compound, symmetry, system, theory, remark, surface energy [J/m²]
hexagonal TiRhP(101̄0) surface, P6̄2m, d_slab = 10.8 Å, HSEsol, doubtful: it includes the strain energy of another functional's geometry, 2.7
tetragonal ScAu₄(001) surface, I4/m, d_slab = 4.0 Å, r2SCAN+SOC, -, 1.4
cubic BaPdGe(001) surface, P2₁3, d_slab = 13.5 Å, hybrid DFT (HSE06), doubtful: it includes the strain energy of another functional's geometry, 0.9
LiCeCu2P2, P-3m1, "(11-20) surface, 5.9 Å film", DFT (PBEsol), -, 1.3
trigonal Mn₂Ga₂Si(0001) surface, P3̄m1, d_slab = 10.0 Å, HSEsol, doubtful: it includes the strain energy of another functional's geometry, 1.3
monoclinic Ni₇Zn₃(100) surface, C2/m, d_slab = 12.4 Å, DFT (PBEsol), -, 2.1
monoclinic TaNb₁₀(110) surface, C2/m, d_slab = 9.6 Å, hybrid DFT (HSE06), doubtful: it includes the strain energy of another functional's geometry, 2.5
BaCaF2, R-3m, "(11-20) surface, 10.9 Å film", DFT (PBEsol), -, 0.4